{"formula": "Au", "xc": "DFT (PBE)", "remark": "doubtful", "density of states N(E) averaged over approximately EF ± 0.4 eV [states/eV per atom]": 0.277}
{"formula": "monoclinic CuCo(001)", "sg": "P2/m, No. 10", "case": "18.2 Å thick film", "xc": "WC", "remark": "doubtful: it includes the strain energy of another functional's geometry", "E_surf [J m⁻²]": 2.30}
{"formula": "monoclinic ordered W0.5Mo0.5Te2", "sg": "Cm, No. 8", "case": "two-dimensional crystal, thickness of 2 layers", "xc": "PBE0@PBE", "calculated electronic band gap [eV]": 2.03}
{"formula": "monoclinic ordered Ge0.5Si0.5P(010)", "sg": "Cm, No. 8", "case": "3.5 Å thick film", "xc": "BLYP", "ionization potential (IP) [eV]": 4.76}
{"formula": "rhombohedral GeSb2Se4", "sg": "R-3m, No. 166", "case": "neutral antimony self-interstitial, 28-atom host supercell", "xc": "DFT (r2SCAN)", "density of states N(E) averaged over approximately EF ± 0.4 eV [states/eV per atom]": 0.401}
{"formula": "trigonal NbTaC", "sg": "P31m, No. 157", "xc": "DFT (r2SCAN)", "formation energy from the elements [eV/atom]": -0.64}
{"formula": "LuAlO3", "sg": "R3c", "case": "(11-20) surface, 10.5 Å film", "xc": "PBE+D4", "EA [eV]": 2.52}
{"formula": "orthorhombic Nb2Ca3Sr3O8", "sg": "Fmmm, No. 69", "xc": "DFT (r2SCAN)", "average volume per atom [Å³/atom]": 14.0}